DFT results

monoclinic cadmium aluminum vanadium oxide Cd4AlVO8 [P2/m, monoclinic] was studied in LDA (remark: doubtful), where its harmonic mean of the directional hole effective masses equals 0.697 m_e.
trigonal Se [P3221] (+1.6% biaxial strain in the (0001) plane) was studied in PBE+D3(BJ), where its harmonic mean of the directional hole effective masses equals 0.260 m_e, its strain energy per atom equals 0.943 meV/atom and its mean in-plane normal stress in the tension-positive convention equals 0.434 GPa. In the lab, unstrained Se (trigonal, P3121) shows a hole mass of 1.4 m_e (density-of-states).
orthorhombic gallium aluminum phosphide GaAl2P3 [C222, orthorhombic] (-2% equibiaxial strain in (010)) was studied in PBEsol, where its harmonic mean of the directional hole effective masses equals 0.298 m_e, its strain energy per atom equals 7.074 meV/atom and its mean in-plane normal stress in the tension-positive convention equals -2.784 GPa.
Within PBEsol, BaSnHf2O6 [P4/mmm] (remark: doubtful) is found to have a harmonic mean of the directional hole effective masses of 0.833 m_e.
spinel cadmium aluminum oxide [Fd-3m, cubic] ([001] axis strained by +1.6%, remaining dimensions unchanged) was studied in GLLB-SC (remark: doubtful), where its harmonic mean of the directional hole effective masses equals 0.924 m_e.
Within r2SCAN, monoclinic Al6Sb5As [Pm, monoclinic] (uniaxial strain ε = -1.5% along [100]) is found to have a harmonic mean of the directional hole effective masses of 0.215 m_e.
monoclinic W4S5Se3 [Cm, monoclinic] (uniaxial strain ε = +1% along [001]) was studied in PBE+D3(BJ), where its harmonic mean of the directional hole effective masses equals 0.682 m_e, its strain energy per atom equals 1.189 meV/atom and its uniaxial tensile stress (negative in compression) equals 2.158 GPa.
Within r2SCAN, SnO [Cmce] is found to have a harmonic mean of the directional hole effective masses of 0.737 m_e.
A two-dimensional (2D) nanosheet of gallium monotelluride (isotropic in-plane strain of +1.6%) was studied in LDA, where its harmonic mean of the directional hole effective masses equals 1.709 m_e, its strain energy per atom equals 4.540 meV/atom and its avg. in-plane σ_2D (tension > 0) equals 1.237 N/m.
trigonal scandium indium aluminum nitride ScInAl2N4 [P3m1, trigonal] (-2.25% equibiaxial strain in (11-20)) was studied in PBE, where its harmonic mean of the directional hole effective masses equals 0.749 m_e, its strain energy per atom equals 11.22 meV/atom and its mean in-plane normal stress in the tension-positive convention equals -6.001 GPa.
Within mBJ, Ag3SbO3 [R3c] is found to have a harmonic mean of the directional hole effective masses of 1.538 m_e.
Within PBE, a two-dimensional (2D) nanosheet of moly disulfide (uniaxial strain ε_xx = -1.5%, x ∥ shortest lattice vector) is found to have a harmonic mean of the directional hole effective masses of 0.583 m_e, a strain energy per atom of 2.840 meV/atom and a 2D uniaxial stress σ (positive in tension) of -1.974 N/m.
tetragonal caesium lead triiodide [I4/mcm, tetragonal] was studied in rSCAN, where its harmonic mean of the directional hole effective masses equals 0.206 m_e.
Within LDA, hexagonal boron nitride ([11-20] axis strained by -3%, remaining dimensions unchanged) (remark: doubtful) is found to have a harmonic mean of the directional hole effective masses of 0.910 m_e.
tetragonal Ca2TiGeN4 [I-4, tetragonal] (-1% equibiaxial strain in (001)) was studied in PBE, where its harmonic mean of the directional hole effective masses equals 2.170 m_e, its strain energy per atom equals 0.879 meV/atom and its mean in-plane normal stress in the tension-positive convention equals -0.963 GPa.
Within LDA, orthorhombic lead magnesium fluoride PbMgF4 [Pmn21, orthorhombic] is found to have a harmonic mean of the directional hole effective masses of 2.598 m_e.
orthorhombic WMo3Se4Te4 [Imm2, orthorhombic] was studied in PBE, where its harmonic mean of the directional hole effective masses equals 1.253 m_e.
monoclinic indium aluminum nitride InAl2N3 [Cm, monoclinic] (-0.8% equibiaxial strain in (100)) was studied in PBE (remark: doubtful), where its harmonic mean of the directional hole effective masses equals 1.116 m_e.
Within r2SCAN, rhombohedral KSbS2 [R-3m, rhombohedral] (remark: doubtful) is found to have a harmonic mean of the directional hole effective masses of 1.253 m_e.
Within PBE, ScInN2 [Pmmn] is found to have a harmonic mean of the directional hole effective masses of 0.582 m_e.
θ-aluminum(III) oxide [C2/m, monoclinic] ([001] axis strained by +2%, remaining dimensions unchanged) was studied in PBE, where its harmonic mean of the directional hole effective masses equals 4.375 m_e, its strain energy per atom equals 4.294 meV/atom and its uniaxial tensile stress (negative in compression) equals 7.026 GPa.
Within PBE, CaZn2CdO4 [Pm] (remark: doubtful) is found to have a harmonic mean of the directional hole effective masses of 1.832 m_e.
Within r²SCAN+rVV10, cubic zirconium oxide sulfide [P213, cubic] is found to have a harmonic mean of the directional hole effective masses of 0.645 m_e.
Within LDA, tetragonal ZnSc2SiO6 [I4/m, tetragonal] (at 4 GPa) (remark: doubtful) is found to have a harmonic mean of the directional hole effective masses of 1.227 m_e.